First-principles data

bare Si(100), with buckled dimers (p(2×2)) versus amorphous Si2N2O with 1.7 NH2, 3.4 OH and 3.4 NH per nm², initial uptake of SiCl4 with no inhibitor, precursor at 10 Pa by transition-state theory on rev-vdW-DF2//r2SCAN+rVV10 (no better than guessing on published processes) (remark: this method missed its lab check on sticking probabilities; first steps on ideal surfaces, not a film's selectivity; one patch of a glass that a learned potential made; the limits are for a further step that takes 1 s or no time; the slab has a lower form; this approach missed its lab check on selectivity; uptake on bare Si may be too low) -> log10(uptake rate on bare Si / uptake rate on Si<sub>2</sub>N<sub>2</sub>O) at 600 °C (lower bound) 1.2, upper bound on log₁₀[r<sub>uptake</sub>(bare Si)/r<sub>uptake</sub>(Si<sub>2</sub>N<sub>2</sub>O)] at T = 600 °C 2.6